First-principles data

Compound, Space group, Theory, Result
Fe2Ni3Cu, P4/mmm, SevenNet-l3i5 (machine-learned potential), modulus of rigidity (Hill average) 63.26 GPa; polycrystalline Young's modulus (Hill) 166.5 GPa; elastic stiffness coefficient c11 260.6 GPa; elastic stiffness coefficient c12 52.60 GPa; elastic stiffness coefficient c13 131.4 GPa; elastic stiffness coefficient c33 205.8 GPa
Li3PSe4, P-43m, revTPSS, V/N 30.5 Å³ per atom